DFT results

HSE predicts that a (100) slab of monoclinic vanadium sesquioxide (V2O3) (space group C2/m) (9.9-Å-thick slab) has a calculated band gap E_g of 0.0 eV. Experiment gives bulk V2O3 (phase not stated) a band gap of 0.6 eV (approximate, insulating phase below about 150 K).
MVS predicts that the (010) orthorhombic SrMg2O3 surface (space group Immm) (6.2-Å-thick slab) has a calculated band gap E_g of 3.0 eV.
HSE predicts that monoclinic Na2AgI3 (space group C2/m) has a calculated band gap E_g of 3.4 eV.
HSE gives Ni4Zn (space group R-3m) a calculated band gap E_g of 0.0 eV.
HSE03+SOC gives the (10-10) trigonal LaScPd2Ga2 surface (space group P-3m1) (11.5-Å-thick slab) a calculated band gap E_g of 0.0 eV.
HSE12s predicts that the (10-10) surface of Y3PtIn3Sn2 (space group P-62m) (19.5 Å film) has a calculated band gap E_g of 0.0 eV.
HSE predicts that the (110) cubic ZrAu2Ga surface (space group Fm-3m) (7.0-Å-thick slab) has a calculated band gap E_g of 0.0 eV.
HSE gives triclinic Ti4Ta3MoC6 (space group P1) a calculated band gap E_g of 0.0 eV.
HSE gives Sn3GeSe4 (space group Cmc21) a calculated band gap E_g of 1.3 eV.
MS-B86bl predicts that the (010) surface of Ag2HgGeSSe3 (space group Cm) (12.4 Å film) has a calculated band gap E_g of 0.9 eV.
HSE predicts that cubic Cs2KMoBr6 (space group Fm-3m) has a calculated band gap E_g of 3.4 eV.
AM05 predicts that the (100) tetragonal ordered In0.4Al0.6Sb surface (space group I-4m2) (8.9-Å-thick slab) has a calculated band gap E_g of 0.8 eV.